low-density a-InGaZnO₄ model with ρ = 5.24 g·cm⁻³, 10 O atoms (those within 4 Å of the defect) at interstitial H (charge -1; as H on metal; nearest metals Ga at 1.5 Å, Ga at 2.8 Å, Zn at 3.0 Å, Ga at 3.1 Å and Zn at 3.7 Å); r2SCAN (remark: not checked against measurements; a learned potential made the glass; usually not the lowest form at this charge; without the cell's charged background, about 0.2 eV higher per unit of positive charge); average initial-state O 1s core-level binding energy shift relative to the same atoms in the defect-free structure: -0.15 eV
a-SiO₂ slab with 4.1 surface OH per nm², Mo(CO)6 adsorbed on a full inhibitor layer of 1,2,4-triazole (bound by triazole + OH* → C2H2N3* + H2O; 3.4 per nm²), less one molecule per cell,, 10 Pa gas pressure, 1.45 nm² cell; transition-state theory on ωB97M-V//r²SCAN+rVV10 (remark: not checked against measurements; one patch of a glass that a learned potential made; the slab has a lower form; with estimated vibrations); log10 of the equilibrium fractional coverage of the molecular (non-dissociated) precursor state at 250 °C, ignoring its reactions: -6.2